Simulation summary

GeSi₇ (space group P4̄3m, #215), Ga_{Ge}, in the growth environment that most promotes this defect
functional: r2SCAN with HSE06 band edges
E_form (E_F at midgap): 0.51 eV

ZnCd₃O₄ (space group Pmn2₁, #31), Al_{Zn}
functional: r2SCAN with HSE06 band edges
remark: further charges may be stable; Its formation energy is below zero at every Fermi level, so either the crystal takes up this defect in bulk, or a competing phase that would limit it isn't listed
(+1/0) defect level above the top of the valence band: 1.29 eV
(+1/0) defect level below the bottom of the conduction band: 0.01 eV

(0001)-oriented SiP₂O₇ surface (space group P6₃/m, #176), terminated by half a plane of Si over 3 O, from the bulk band edges
functional: HSE06
ionization potential: 11.04 eV

(100)-oriented Rh₅Ti₃ surface (space group Pbam, #55), terminated by Rh over Ti
functional: r2SCAN
isotropic part of the surface stress tensor (positive for tension): 1.9 N/m